Simulation summary

r2SCAN+rVV10 gives ordered HgSe0.75S0.25 in I-42m a calculated energy gap of 0.00 eV.
DFT (r2SCAN) predicts that germanium-III has a calculated energy gap of 0.72 eV.
HSEsol predicts that Ag11Be2Al11Te24 in C2 has a calculated energy gap of 2.11 eV.
DFT (r2SCAN) predicts that InZr3S6 in P-31m has a calculated energy gap of 0.00 eV.